Simulation summary

At the DFT-PBEsol level, NaCaBi (F-43m) shows an elastic constant C44 of 15.40 GPa, a Poisson's ratio (Hill average) of 0.255, a longitudinal speed of sound in a polycrystal of 3.269 km/s, a transverse speed of sound in a polycrystal of 1.874 km/s and an elastic Debye temperature of 190.9 K.
At the MACE-MPA-0 (machine-learned potential) level, BiNa$_{3}$Se$_{4}$ (I$\bar{4}$2m, tetragonal) shows an elastic constant C44 of 5.27 GPa, a Poisson's ratio (Hill average) of 0.410, a longitudinal speed of sound in a polycrystal of 2.686 km/s, a transverse speed of sound in a polycrystal of 1.048 km/s and an elastic Debye temperature of 109.2 K.